First-principles data

1. Mn-Fe-Ni compound MnFeNi [P3m1]: WC density of states within about 0.2 eV of the Fermi level 1.282 states/eV per atom, mean Fermi velocity 2.787 10⁵ m/s
2. delta-WN [P-6m2]: r2SCAN meta-GGA density of states within about 0.2 eV of the Fermi level 0.494 states/eV per atom, mean Fermi velocity 7.319 10⁵ m/s